{"formula": "Y2HfO5(001) surface", "sg": "Cmcm", "case": "d_slab = 5.4 Å", "xc": "DFT-PBEsol", "surface energy [J/m²]": 1.44}
{"formula": "Pt9InSn2", "sg": "P4/mmm", "case": "neutral Pt-on-Sn antisite, 24-atom cell", "xc": "SCAN+rVV10", "density of states within about 0.4 eV of the Fermi level [states/eV per atom]": 0.725}
{"formula": "Ba4O3", "sg": "P-43m", "xc": "DFT-PBEsol", "formation energy [eV per atom]": -2.20}
{"formula": "GaAl3AsPSb2", "sg": "Cm", "xc": "DFT-PBEsol", "volume [Å³ per atom]": 25.1}